DFT results

We ran DFT-LDA on the chalcopyrite CuGaSe2 (110) surface [I-42d] (7.8 Å thick film) and found that its surface energy is 0.54 J m⁻².

When the trigonal PtAu2Cu9 (0001) surface [P-3m1] (12.8 Å thick film) is calculated with PET-MAD-S 1.6 (machine-learned potential), the surface energy is 1.38 J m⁻².

When the CaBe2Ge2-type ThNi2P2 (100) surface (8.1 Å thick film) is calculated with DFT (PBEsol), the surface energy is 1.41 J m⁻².

When the monoclinic ordered Ge0.5Si0.5O2 (001) surface [P2_1/c] (9.4 Å thick film) is calculated with MACE-MPA-0 (machine-learned potential), the surface energy is 1.54 J m⁻².

When the trigonal Ga2AlP2As (11-20) surface [P3m1] (3.9 Å thick film) is calculated with DFT (PBEsol), the surface energy is 0.68 J m⁻².

We ran SevenNet-l3i5 (machine-learned potential) on the (100) surface of SrCoNiAs2 [I-4m2] (4.0 Å film) and found that its surface energy is 0.72 J m⁻².

We ran DFT (PBE) on the rutile VO2 (100) surface (13.6 Å thick film) (remark: doubtful: it includes the strain energy of another functional's geometry) and found that its surface energy is 0.42 J m⁻².

We ran SevenNet-0 (machine-learned potential) on the tetragonal Al5N3As2 (100) surface [I-4m2] (3.5 Å thick film) and found that its surface energy is 0.55 J m⁻².

When the orthorhombic FeCoNi (100) surface [Imm2] (4.9 Å thick film) is calculated with EAM (force field), the surface energy is 2.02 J m⁻².

We ran rigid-ion Morse (force field) on the ferroelectric orthorhombic ZrO2 (100) surface (7.9 Å thick film) (remark: doubtful: the cells may differ in a second way, such as a distortion that only some of them made, so their differences needn't come from the stated change) and found that its surface energy is 2.10 J m⁻². When ZrO2 (monoclinic, P21/c) is measured, the mean surface energy is 2.9 J/m² (surface enthalpy, hydrated surface, averaged over facets, calorimetry on nanoparticles).

When the (001) surface of MnP-type NiSi [Pnma] (8.4 Å film) is calculated with DFT (PBE), the surface energy is 1.88 J m⁻².

We ran DFT (PBEsol) on the rock-salt InN (001) surface [Fm-3m] (7.0 Å thick film) and found that its surface energy is 0.93 J m⁻².